reaction NiCp(NO)* → Ni(Cp)* + NO* on Al/Ni-terminated NiAl(110) precovered with 4.3 C2H5 per nm², slab cell with a surface area of 0.94 nm²; harmonic transition-state theory on rev-vdW-DF2 (remark: this method missed its lab check on clean surfaces' barriers; the barrier may be too high, as the path starts above the reactants' lowest state; the layer rearranges into a higher form than its reference, and a lower one may exist; may be too fast, as any rise to the separated fragments isn't counted); log10 of the reactive sticking probability at 300 °C, assuming no blocking by the layer 0.0
zinc blende Si$_{0.5}$Ge$_{0.5}$, Sb$_{Si}$-B$_{Si}$ complex, an ordered alloy, charge 0, Cs symmetry, local vibrational mode: the highest of 3; DFT-r2SCAN; Δω$_{harm}$ (¹¹B→¹⁰B at defect B) 25.3 cm-1
MgO, H$_{i}$-Li$_{Mg}$ complex, charge -1, spin 1/2, about C3v symmetry, nucleus: Mg with 6 O at 1.98 to 2.12 Å, 3.62 Å from the atom with the most spin, mean of 3 alike; DD-PBE0 on HSE06 geometries (remark: this charge is never the stable one; the isotropic part lacks core polarization); ²⁵Mg isotropic hyperfine coupling constant -2.40 MHz; axial component b of the ²⁵Mg hyperfine tensor (A$_{∥}$ = A$_{iso}$ + 2b) -0.31 MHz
amorphous In-Ga-Zn oxide (In:Ga:Zn = 2:1:1), O atom (neighbours Ga at 1.80 Å (which has 4 O), In at 2.05 Å (6 O), In at 2.16 Å (6 O); 2.2 Å from the defect) at an O vacancy (charge +2; the missing O was bonded to 1 In and 2 Ga; nearest metals Ga at 2.3 Å, In at 2.5 Å, Ga at 2.6 Å, In at 3.1 Å and In at 3.6 Å), 1 eV broadening, energy scale calibrated to ZnO's measured peak; LAK with a full core hole on r2SCAN geometries (remark: not checked against measurements; a learned potential made the glass); absolute height of the 1st of 2 peaks in the oxygen K-edge absorption spectrum 1.04 Mb; O K-edge XAS peak cross-section (peak 2 of 2) 0.36 Mb
an intermediate of the gas-phase ligand exchange Rh(CH2CHCH2)3 + Zn(C2H5)2 → Rh(CH2CHCH2)2(C2H5) + Zn(CH2CHCH2)(C2H5), singlet, with both the old and the new bonds, off the path; ωB97X-D3(BJ); d(Zn–C) for the bond formed by the reaction 2.25 Å; Zn-C Mayer bond order (bond formed by the reaction) 0.46
ZrF$_{4}$ (β polymorph), (100) surface, top Zr atom (originally bonded to 6 F) carrying 2 CH3COO (the surface has 2 F fewer), 1.54 nm² slab cell; r2SCAN+rVV10; Bader net atomic charge (NAC) of Zr 2.88 e; sum of the Bader charges of the ligands -1.26 e; outward displacement of the Zr atom -0.05 Å; shortest zirconium–surface bond length 2.05 Å; remaining back-bond count of the Zr atom to the surface 5
the aqueous cleavage of the Si-O bond of Si(OH)2F-OSiH3 (a cluster model of SiO2) by H3PO4 with H3O⁺, 3 further explicit waters, etchant at 1 mol/L, its parts already together, associative path; PBE0-D3(BJ)/SMD//B3LYP-D4 (remark: this method missed its lab check); Gibbs free energy barrier at 25 °C (largest rise from the reactants or any preceding minimum) 68.6 kJ/mol; lg(k/s⁻¹) per bond from Eyring theory at 25 °C and c(preassociated etchant) = 1 mol/L 0.8
Ge self-diffusion along the Σ9 (221)[1-10] symmetric tilt grain boundary in diamond-cubic Ge, in the 0 charge state; DFT-r2SCAN (remark: not checked against measurements; a filled level lies in the conduction band, so the defect's own charge may not be the cell's); germanium self-interstitial migration barrier, [1-10] direction 0.47 eV
non-crystalline In–Ga–Zn oxide with [In]:[Ga]:[Zn] = 1:3:2, O atom (bonded to 2 Ga and 1 Zn at 1.82 to 1.98 Å), non-defective cell, melt-quench realization 8; DFT-r2SCAN (remark: such values missed their lab check; a learned potential made the glass); nuclear quadrupole coupling constant C_Q of ¹⁷O 5.40 MHz; EFG tensor asymmetry 0.38
CuAu-type In$_{0.5}$Ga$_{0.5}$As, Si$_{In}$-Be$_{Ga}$ complex, In and Ga in alternate (001) planes (the real alloy is mostly random), charge 0, C1 symmetry, local vibrational mode: the 2nd highest of 6; RPBE at r2SCAN's lattice; harmonic frequency calculated in the 64-atom host supercell with one k-point 449 cm-1
abstraction reaction B(CH$_{3}$)$_{3}$ + NH$_{2}$ → B(CH$_{2}$)(CH$_{3}$)$_{2}$ + NH$_{3}$ in the gas phase; transition-state theory with Eckart tunneling on CCSD(T)//ωB97X-D3(BJ) (remark: this method's rates of abstraction were about tenfold off measurements); log10 rate constant (cm3 molecule-1 s-1, 100 °C, high-P limit) -16.2; log10 rate constant (cm3 molecule-1 s-1, 200 °C, high-P limit) -15.5; log10 rate constant (cm3 molecule-1 s-1, 300 °C, high-P limit) -15.0; log10 rate constant (cm3 molecule-1 s-1, 400 °C, high-P limit) -14.6
monoclinic (P21/c) Hf0.5Zr0.5O2 with S on 1.56% of the anion sites, stress-free, one quasi-random Hf16Zr16O63S cell; r2SCAN+rVV10; ⟨Z*⟩ of Hf 5.18 e; ⟨Z*⟩ of Zr 5.28 e; ⟨Z*⟩ of O -2.63 e; ⟨Z*⟩ of S -1.92 e
bare TiN (100) substrate, N atom (in C6H14N; bonded to 2 C, and to Ti of the surface) of the adsorbed product of the step SiH3(NiPr2) → SiH3* + NiPr2*, surface concentration Γ = 0.86 nm⁻²; r2SCAN+rVV10 (remark: the product may have lower forms); N–C bond length 1.47 Å; N(adsorbate)-Ti(surface) bond distance 1.95 Å; z − z(top heavy atom of the adsorbate-free surface) 2.2 Å
bixbyite Y$_{2}$O$_{3}$, V$_{Y}$-Si$_{Y}$ complex, charge -1, spin 1/2, on the Y site with 6 O at a mean 2.28 Å and the Y site with 6 O at a mean 2.28 Å, about C1 symmetry, nucleus: Y with 6 O at 2.24 to 2.35 Å, 5.32 Å from the atom with the most spin; DD-PBE0 on HSE06 geometries (remark: this charge is never the stable one; the isotropic part lacks core polarization); A$_{iso}$(⁸⁹Y) -0.66 MHz; Y-89 axial HFCC b (A∥ = a$_{iso}$ + 2b) -0.17 MHz
outward Si diffusion at Rh(110), Si coverage 1.6 nm⁻², outward, lowest-energy site at 2.15–4.3 Å depth → lowest-energy surface site; r2SCAN+rVV10 on rescaled rev-vdW-DF2 geometries (remark: not checked against measurements; metastable, as a structure with a displaced host atom lies over 1 eV lower; a whole plane shifted sideways, so it may depend on the slab's size; the saddle leads to a state with a displaced host atom; not the effective barrier, as the route passes a lower minimum that would trap the atom); transition-state energy relative to the initial state, excluding zero-point energy 0.28 eV
second transition state of Sn-O bond rupture in Sn(OH)-OSnOH, modelling SnO, by H$_{2}$O$_{2}$(aq) keeping its O-O bond, 3 further explicit waters, etchant at 1 mol/L, a path on which the metal first binds the new group; at this point: Sn-O forms and H transfer; ωB97M-V/SMD//B3LYP-D4; Wiberg bond index of the Sn–O bond to the leaving group 0.43; IAO atomic charge at the Sn centre 1.08 e; IAO partial charge of the leaving oxygen atom -0.86 e; WBI of the forming Sn–O bond 0.16
(10-14) MnCl$_{2}$, reaction Mn* + 2 Cl* + H(Me2amd)(g) → Mn vacancy + MnCl(Me2amd)(g) + HCl(g) (Me2amd = N,N'-dimethylacetamidinate) at a top Mn atom (originally bonded to 5 Cl), 1.58 nm² slab cell; rev-vdW-DF2//r2SCAN+rVV10 (remark: r2SCAN+rVV10 missed its lab check on which materials etch); energy of the overall reaction per atom removed 2.67 eV
ordered Hf$_{0.5}$Zr$_{0.5}$O$_{2}$ in No. 7, Ti$_{Hf}$-La$_{Zr}$ complex, atomically ordered alloy, global-minimum geometry for each charge state q; DFT-r2SCAN (remark: not checked against measurements); algebraically smallest eigenvalue of P$_{ij}$, the elastic dipole tensor, in the -1 charge state with E$_{F}$ at the valence-band edge (positive if the crystal expands) 9.8 eV; middle eigenvalue of the elastic dipole tensor, charge state -1, E$_{F}$ at the valence band maximum (positive for lattice expansion) 12.8 eV; P$_{1}$ in the -1 charge state for E$_{F}$ = E$_{v}$ (elastic dipole principal values ordered P$_{1}$ ≥ P$_{2}$ ≥ P$_{3}$, positive for dilatation of the crystal) 18.2 eV
HfSiO$_{4}$ in No. 141, Co$_{Hf}$, spin state with total moment 4 μB for defect charge -1 and 3 μB for defect charge -2; DFT-HSE06 (remark: a real capture probably passes through an excited state; such barriers missed their lab check, and real ones can be far lower); ΔE$_{b}$ for h⁺ capture (Marcus), initial charge state -2 0.61 eV
Mo(N(CH3)2)4 adsorbed on Mo(321) precovered with 5.4 CH3 per nm², slab cell with a surface area of 1.67 nm²; rev-vdW-DF2 (remark: the layer rearranges into a higher form than its reference, and a lower one may exist; the search may have missed a lower arrangement of the layer); q$_{ads}$ (Bader) -0.77 e; work function shift upon adsorption -0.31 eV; highest harmonic wavenumber of the adsorbate 3116 cm-1
rupture of the B–O bond of B(OH)$_{2}$-OSi(OH)$_{3}$ (a molecular model of borosilicate glass) by the OH⁻ anion in water, 1 extra explicit H2O, 1 M etchant, associative mechanism; PBE0-D3(BJ)/SMD//B3LYP-D4 (remark: this method missed its lab check; the change with temperature is unreliable; with so few waters the barrier may be far off); decadic logarithm of the Eyring–Polanyi rate per bond in s⁻¹ at 80 °C with etchant at 1 mol dm⁻³ 5.3
elementary step N$_{2}$O* ⟶ N$_{2}$* + O* on a Ru(0001) surface precovered with trimethylenemethane, C(CH2)3, at 2.9 nm⁻², 1.02 nm² cell, tmm: trimethylenemethane; r2SCAN+rVV10//rev-vdW-DF2 (remark: the same calculation in rev-vdW-DF2 missed its lab check on clean surfaces' barriers; the saddle has no imaginary mode on a rigid slab; the saddle is mainly another motion than the bond's breaking); activation energy from the adsorbed reactant 0.28 eV; activation barrier for the back reaction starting from separately adsorbed products 2.96 eV; transition-state energy relative to the gas-phase reactant -1.03 eV; change in transition-state energy from the clean surface, with both energies relative to the gas 0.41 eV
Nb$_{2}$N in No. 162, interstitial carbon (C$_{i}$) diffusion, relaxed state C sitting on a N site, N expelled, highest migration saddle in the (001) plane, C surrounded by 6 Nb; DFT-r2SCAN (remark: rough, from a coarse k-mesh); relaxation volume 5.9 Å³
amorphous Y2Si2O7, one Kr atom; r2SCAN on r2SCAN+rVV10 geometries (remark: not checked against measurements; a learned potential made the glass); ΔE$_{sol}$ (free gas → lowest-energy site, negative if exothermic, median over 5 cells) 1.21 eV